{"formula": "H2 adsorbed on Rh(111) precovered with 4.0 Cl per nm²", "case": "1.01 nm² cell", "xc": "optB88-vdW//rev-vdW-DF2", "remark": "the same calculation in rev-vdW-DF2 missed its lab check on clean surfaces; it may split as it lands", "weakening of adsorption relative to the clean surface (positive if weaker) [eV]": 0.13}
{"formula": "Ru(tmm) adsorbed on Ru(0001) precovered with 11.8 O per nm²", "case": "1.02 nm² cell, tmm: trimethylenemethane", "xc": "optB88-vdW//rev-vdW-DF2", "remark": "the same calculation in rev-vdW-DF2 missed its lab check on clean surfaces; it binds differently on the clean surface", "weakening of adsorption relative to the clean surface (positive if weaker) [eV]": 1.03}
{"formula": "Al(CH3)3 adsorbed on Al/Ni-terminated NiAl(110) precovered with 0.6 iPr-amd per nm²", "case": "1.64 nm² cell, iPr-amd: N,N'-diisopropylacetamidinate", "xc": "RPBE//rev-vdW-DF2", "remark": "the same calculation in rev-vdW-DF2 missed its lab check on clean surfaces; the clean surface's cell may differ in width", "weakening of adsorption relative to the clean surface (positive if weaker) [eV]": 0.02}
{"formula": "Co(CO) adsorbed on Co/Si-terminated CoSi(100) precovered with 8.5 SiCl per nm²", "case": "1.17 nm² cell", "xc": "r²SCAN+rVV10//rev-vdW-DF2", "remark": "the same calculation in rev-vdW-DF2 missed its lab check on clean surfaces; the layer rearranges into a higher form than its reference, and a lower one may exist; the energy of spin polarization is rev-vdW-DF2's; the search may have missed a lower arrangement of the layer; the slab's lower magnetic state isn't used", "weakening of adsorption relative to the clean surface (positive if weaker) [eV]": -0.87}
{"formula": "TiBr4 adsorbed on silicon-terminated C54-TiSi2(111) after deposition of 8.8 at./nm² of silicon", "case": "slab cell with a surface area of 1.36 nm²", "xc": "optB88-vdW//rev-vdW-DF2", "remark": "the same calculation in rev-vdW-DF2 missed its lab check on clean surfaces; an adsorbed state may be short-lived", "weakening of adsorption relative to the clean surface (positive if weaker) [eV]": 0.18}
{"formula": "Ni(iPr-amd)2 adsorbed on Ni/Si-terminated NiSi(111) precovered with 2.6 Si per nm²", "case": "1.54 nm² cell, iPr-amd: N,N'-diisopropylacetamidinate", "xc": "r²SCAN+rVV10//rev-vdW-DF2", "remark": "the same calculation in rev-vdW-DF2 missed its lab check on clean surfaces; the surface itself rearranges; the layer rearranges into a higher form than its reference, and a lower one may exist; it binds differently on the clean surface", "weakening of adsorption relative to the clean surface (positive if weaker) [eV]": 0.31}
{"formula": "H2 adsorbed on Ir(111) precovered with 7.8 F per nm²", "case": "1.03 nm² cell", "xc": "r²SCAN+rVV10//rev-vdW-DF2", "remark": "the same calculation in rev-vdW-DF2 missed its lab check on clean surfaces; an adsorbed state may be short-lived; it binds differently on the clean surface", "weakening of adsorption relative to the clean surface (positive if weaker) [eV]": -0.90}
{"formula": "NH3 adsorbed on Mo(110) precovered with 1.7 (CH3)3CN per nm²", "case": "1.75 nm² cell", "xc": "r²SCAN+rVV10//rev-vdW-DF2", "remark": "the same calculation in rev-vdW-DF2 missed its lab check on clean surfaces; the clean surface's cell may differ in width", "weakening of adsorption relative to the clean surface (positive if weaker) [eV]": 0.11}